Computed values

A 2D form of GeSSe (uniaxially strained in-plane by -1.2%, normal to a shortest lattice vector) was studied in PW91, where its strain energy equals 1.026 meV per atom and its in-plane uniaxial stress (+ tensile, − compressive) equals -0.521 N/m.
orthorhombic Fe3CoPdNi (space group Amm2) (+0.75% [001] uniaxial strain) was studied in PBEsol, where its unit-cell parameter a equals 3.556 Å, its unit-cell parameter b equals 3.626 Å, its c-axis lattice parameter equals 10.83 Å, its calculated density equals 9.312 g/cm3, its average nearest-neighbor distance ⟨dNN⟩ equals 2.486 Å and its shortest Pd–neighbor distance in the first coordination shell equals 2.540 Å.